DFT results

* the gas-phase dissociative electron attachment e⁻ + GeCl3(OH) → GeCl3 + OH⁻: B2GP-PLYP-D3(BJ)//ωB97X-D3(BJ) (remark: not checked against measurements) minimum energy thermochemically required for the reaction at 0 K 2.41 eV